{"formula": "diamond cubic Si", "sg": "Fd-3m, No. 227", "case": "substitutional magnesium, charge 0, spin 1, about C3v symmetry, nucleus: Si with 3 Si at 2.32 to 2.33 Å and 1 Mg at 2.61 Å, with the most spin, mean of 3 alike", "xc": "DD-PBE0 on HSE06 geometries", "remark": "the isotropic part lacks core polarization", "²⁹Si a_iso [MHz]": -28.3, "b(²⁹Si) (A∥ = a + 2b) [MHz]": -16.5}